DFT results

Q: What does PBE0-D3(BJ)//ωB97X-D3(BJ) give for the gas-phase ion-pair formation e⁻ + ZrCl3(hfac) → ZrCl3⁺ + hfac⁻ + e⁻ (hfac: hexafluoroacetylacetonato) (remark: not checked against measurements)?
A: The thermochemical threshold energy at 0 K is 8.84 eV.